Simulation summary

| Crystal | System | Method | Remark | Solution energy at the most stable site (per atom, from N2 gas) [eV] |
|---|---|---|---|---|
| one nitrogen atom introduced into the amorphous W₂C structure | single cell, most stable site, neighbours W 2.02, 2.05, 2.07, 2.13, 2.55 Å, no ZPE | RPBE on rescaled r2SCAN geometries | not checked against measurements; a most stable site has a host atom moved to another place, and a lower one may have been missed; a learned potential made the glass | -0.92 |